DFT results

At the r2SCAN+rVV10 level, the reaction B-N + HF → B-F + H-N of one molecule with one B-N bond in Si<sub>28</sub>B<sub>24</sub>N<sub>54</sub>C<sub>8</sub>H<sub>10</sub> model of amorphous SiBCN with 8 at.% hydrogen (product, from one representative scissile bond (1.43 Å) with the attacked B centre bound to 3 N and the leaving-group N bound to 3 B at 111° and 123° to the scissile bond) (remark: the glass is a bond-switching model; the attacked bond doesn't fully break) shows a separation between the B under attack and the departing N of 1.61 angstrom, a distance of the molecule's fluorine atom from the attacked boron atom of 1.44 angstrom, a d(F_molecule–H_transferred) of 2.06 angstrom and a distance between the leaving-group nitrogen and the transferring hydrogen of 1.05 angstrom.